rev-vdW-DF2 predicts that Si2H6(a) → SiH3SiH2(a) + H(a) on Si-terminated NbSi2(10-12) predosed to a coverage of 6.5 Br atoms/nm² (1.53 nm² cell) (remark: this method missed its lab check on clean surfaces' barriers; the saddle has no imaginary mode on a rigid slab; the surface itself rearranges; any barrier to entering the layer is left out; DFT didn't follow the whole path) has an ETS − E(gas-phase reactant) of 0.23 eV. RPBE//rev-vdW-DF2 gives the reaction Mo((CH3)3CN)2(N(CH3)2)2* → Mo((CH3)3CN)2(N(CH3)2)* + N(CH3)2* on Mo(321) precovered with 7.8 O per nm² (1.67 nm² cell) (remark: the layer rearranges into a higher form than its reference, and a lower one may exist) an ETS − E(gas-phase reactant) of 2.08 eV and a transition-state destabilization relative to the clean surface, both energies referenced to the gas (positive = less stable) of 2.26 eV. RPBE//rev-vdW-DF2 predicts that the reaction Ru(acac)2(CO)2* → Ru(CH3C(O)CHC(CH2)O)(acac)(CO)2* + H* on Ru(10-15) precovered with 5.9 O per nm² (1.69 nm² cell, acac: acetylacetonate) (remark: the layer rearranges into a higher form than its reference, and a lower one may exist; the search may have missed a lower arrangement of the layer) has an ETS − E(gas-phase reactant) of 3.02 eV. rev-vdW-DF2 predicts that the reaction Ir(CH2CHCH2)(CO)3* → Ir(CO)3* + CH2CHCH2* on Ir(111) precovered with 5.6 CO per nm² (1.61 nm² cell) (remark: this method missed its lab check on clean surfaces' barriers; the barrier may be far too high, as the path may not begin at the reactant's lowest pose) has an ETS − E(gas-phase reactant) of -2.08 eV and a transition-state destabilization relative to the clean surface, both energies referenced to the gas (positive = less stable) of 1.27 eV. r2SCAN+rVV10//rev-vdW-DF2 predicts that the reaction SiH2Cl2* → SiH2Cl* + Cl* on Si-terminated CoSi2(111) precovered with 5.4 Co per nm² (1.12 nm² cell) (remark: the same calculation in rev-vdW-DF2 missed its lab check on clean surfaces' barriers; the barrier may be far too high, as the path may not begin at the reactant's lowest pose; may include the slab's own magnetism; the program warned about an electronic state) has an ETS − E(gas-phase reactant) of -0.59 eV. r2SCAN+rVV10//rev-vdW-DF2 predicts that the reaction (CH3)3CNH2* → CH3C(CH2)(CH3)NH2* + H* on Rh(111) precovered with 1.9 (MeCp) per nm² (1.57 nm² cell) (remark: the same calculation in rev-vdW-DF2 missed its lab check on clean surfaces' barriers; any barrier to entering the layer is left out; the slab's lower magnetic state isn't used) has an ETS − E(gas-phase reactant) of -0.65 eV. rev-vdW-DF2 gives TiCl4* dissociation to TiCl3* + Cl* over H-precovered (17.6 nm⁻²), Si-terminated C54-TiSi2(111) (1.36 nm² cell) (remark: this method missed its lab check on clean surfaces' barriers; the layer has a lower arrangement that the search missed; the barrier may be too high, as the path starts above the reactants' lowest state; the surface itself rearranges; the search may have missed a lower arrangement of the layer; may include a further rebuilding of the surface) an ETS − E(gas-phase reactant) of 0.36 eV. rev-vdW-DF2 predicts that the elementary step HCl* → Cl* + H* on the Si-terminated TaSi2(10-12) surface bearing 9.2 pre-adsorbed Cl per nm² (1.53 nm² cell) (remark: this method missed its lab check on clean surfaces' barriers; the layer has a lower arrangement that the search missed; the surface itself rearranges; the layer rearranges into a higher form than its reference, and a lower one may exist; may include a further rebuilding of the surface; the layer is metastable) has an ETS − E(gas-phase reactant) of 1.04 eV and a transition-state destabilization relative to the clean surface, both energies referenced to the gas (positive = less stable) of 1.19 eV. rev-vdW-DF2 gives the reaction NiCp(NO)* → Ni(Cp)* + NO* on Ni/Si-terminated NiSi(111) precovered with 2.6 Si per nm² (1.16 nm² cell) (remark: this method missed its lab check on clean surfaces' barriers) an ETS − E(gas-phase reactant) of -1.65 eV and a transition-state destabilization relative to the clean surface, both energies referenced to the gas (positive = less stable) of 0.85 eV. r2SCAN+rVV10//rev-vdW-DF2 predicts that the WSi2(112) surface reaction SiH2I2* → SiH2I* + I* (tetragonal structure, Si-terminated slab, 5.6 at./nm² of preadsorbed I) (1.24 nm² cell) (remark: the same calculation in rev-vdW-DF2 missed its lab check on clean surfaces' barriers; the layer has a lower arrangement that the search missed; the surface itself rearranges; the layer rearranges into a higher form than its reference, and a lower one may exist; may include a further rebuilding of the surface) has an ETS − E(gas-phase reactant) of 1.18 eV and a transition-state destabilization relative to the clean surface, both energies referenced to the gas (positive = less stable) of 1.61 eV. RPBE//rev-vdW-DF2 gives the reaction SiH2I2* → SiHI2* + H* on Si-terminated PtSi(011) (axes b < a < c) precovered with 3.8 CH3 per nm² (1.58 nm² cell) (remark: any barrier to entering the layer is left out) an ETS − E(gas-phase reactant) of 0.37 eV. optB88-vdW//rev-vdW-DF2 gives F loss from MoF6* to give MoF5* and F* on the Si-terminated (112) facet of tetragonal-phase MoSi2 already carrying 19.4 Mo adatoms per nm² (1.24 nm² cell) (remark: the same calculation in rev-vdW-DF2 missed its lab check on clean surfaces' barriers; further bonds break past the saddle) an ETS − E(gas-phase reactant) of -5.56 eV.